Computed values

| Compound | Space group | Case | Method | Remark | Compression modulus [GPa] | experimental value |
|---|---|---|---|---|---|---|
| CsRbLi2Te2 | P4mm | - | DFT (PBEsol) | - | 18 | - |
| ZnHgSe2 | P-4m2 | - | PET-OMat-S (machine-learned potential) | - | 48 | - |
| Ca5Al4Sn | P4/mmm | - | MACE-MPA-0 (machine-learned potential) | - | 37 | - |
| BeNa2GeO4 | I-4 | - | SevenNet-0 (machine-learned potential) | - | 79 | - |
| BeHg6Te7 | R3 | - | DFT (PBEsol) | - | 44 | - |
| TlIrS2 | P63/mmc | - | DFT (PBEsol) | - | 75 | - |
| CaLaAuZn | F-43m | - | PET-OMAD-S (machine-learned potential) | - | 57 | - |
| BaCaHgP2 | P1 | 64% unlike-species pairs, P1 ordering | PET-MAD-S 1.6+D3(BJ) (machine-learned potential) | - | 45 | - |
| Y2Nb3FeGe4 | C222 | - | PET-OMat-S (machine-learned potential) | - | 104 | - |
| Ti4Ga3Al | Pmm2 | fixed Zr4Ga3Al cell | DFT (PBEsol) | - | 51 | - |
| Ni4BGe | P4/mmm | - | DFT (PBEsol) | - | 200 | - |
| Al2ZrO5 | Cmcm | - | DFT (PBEsol) | - | 168 | - |
| Hf2CrSi6 | C222 | - | MACE-MPA-0 (machine-learned potential) | - | 163 | - |
| LuCuCoP2 | I-4m2 | - | PET-OMat-S (machine-learned potential) | - | 143 | - |
| Sc4H11F | Cm | - | DFT (PBEsol) | - | 103 | - |
| Ni5Al4Ge | P4/mmm | - | DFT (PBEsol) | - | 170 | - |
| NbO2 | Pbca | - | MACE-MPA-0 (machine-learned potential) | doubtful: the cell is unstable against strain in DFT | 187 | NbO2 (tetragonal, I41/a): bulk modulus 234.19 GPa (296 K, isothermal, Hill average from single-crystal constants, ultrasonic pulse) |
| CsCl-type PdCu | - | - | HSE06 hybrid DFT | - | 149 | - |
| Pb3MgSe4 | I4/mmm | - | GFN1-xTB (tight binding) | - | 82 | - |
| TaZr4W5 | P4/mmm | on the lattice of TaNb4W5 | r2SCAN meta-GGA | - | 247 | - |
| Ti5Ga2 | C2/m | - | PET-OMat-S (machine-learned potential) | - | 112 | - |
| MgMnCu4Zn2 | P4/mmm | - | PET-OMat-S (machine-learned potential) | - | 101 | - |
| K2ZrTaS6 | Fm-3m | - | N12 | - | 78 | - |
| Ba3HfZr2P6 | C2/m | - | r2SCAN meta-GGA | - | 76 | - |
| AgAu3Pb | C2/c | - | r2SCAN meta-GGA | doubtful: it relaxed to a cell whose proportions differ from the given one's by over 8% | 91 | - |
| SrAu2GeS2Se2 | P21212 | P21212 order with 54% unlike pairs | SevenNet-0 (machine-learned potential) | - | 14 | - |
| VFeCo6 | P-6m2 | - | PET-OMat-S (machine-learned potential) | - | 169 | - |
| AuAlSnSe4 | I-4 | - | MACE-MPA-0 (machine-learned potential) | - | 30 | - |
| TaNbW2Co8 | P3m1 | - | PET-OMat-S (machine-learned potential) | - | 222 | - |
| GeRuSi | Pnma | - | PET-OMat-S (machine-learned potential) | - | 152 | - |
| NiAs-type MgS | - | - | DFT (PBEsol) | - | 78 | MgS (Fm-3m): bulk modulus 78.9 GPa |
| TaCoAl5 | P4/mmm | - | PET-OMat-S (machine-learned potential) | - | 118 | - |